WC predicts that MoRuCo (P63/mmc) (remark: doubtful: the average over energy may be far from the value at the Fermi level itself, and can even change the other way) has a near-Fermi-level density of states (DOS, window half-width ≈ 0.4 eV) of 0.779 states/eV per atom.
optB88-vdW predicts that Zn4Ga2MgAl (C2/m, #12) (periodic 1/1 multilayer) has a near-Fermi-level density of states (DOS, window half-width ≈ 0.4 eV) of 0.305 states/eV per atom.